compound  symmetry  functional  remark  energy of mixing from Ta3In and Nb3In in the P4/mmm structure [meV/atom]
tetragonal In2 Nb3 Ta3  I4mm  LDA  doubtful: it includes the strain energy of another functional's geometry  -10.05